First-principles data

Calculations on wurtzite ZnO with Ca on 25% of the cation sites ((0001) film at -3% biaxial strain, one quasi-random Zn36Ca12O48 cell, lowest unconstrained path found for polarization reversal in 48 formula units) with r2SCAN+rVV10 yield a volume per cation site at the transition state of 25.50 Å3, a c/a ratio at the transition state of 1.685 and a calculated bandgap (at the transition state) of 1.70 eV.
With hybrid DFT (HSE06), we obtain for a substitutional Ag impurity at the In site in tetragonal InAlP2 (space group P-4m2, #115) a minimum Ag–P interatomic distance in charge state +1 of 2.49 Å, an off-center displacement of Ag (charge state +1) of 0.02 Å, a minimum Ag–P interatomic distance in charge state 0 of 2.50 Å, an off-center displacement of Ag (charge state 0) of 0.01 Å, a minimum Ag–P interatomic distance in charge state -1 of 2.49 Å and an off-center displacement of Ag (charge state -1) of 0.01 Å.
Calculations on Cl bound to the Co vacancy in cubic CoSi (cobalt monosilicide) (space group P213, #198) (Cl adjacent to 5 Si and 2 Co) with RPBE on rescaled r2SCAN geometries (remark: not checked against measurements; the small cell strains the interstitial, raising its energy) yield a ZPE-uncorrected E_bind(Cl_i–vacancy) with attraction taken as positive of 3.46 eV and an E_b(Cl–vacancy) for interstitial Cl (positive = bound, incl. r²SCAN ZPE) of 3.49 eV.
With DFT (r2SCAN), we obtain for a substitutional Hg impurity at the Ga site in zincblende gallium phosphide (charge-state-specific ground-state geometry) (remark: not checked against measurements) a defect relaxation volume for q = 0 of 8.5 Å3, a strain derivative of the formation energy in charge state 0 under tensile biaxial strain in the (001) plane of -53 meV/%, a minimum ∂E_form/∂ε over orientations, uniaxial tension along [110] with lateral relaxation, charge state 0 of -49 meV/% and a strain derivative of the defect formation energy for uniaxial stress along [110] (tensile strain positive), charge state 0, maximum over defect orientations of -3 meV/%.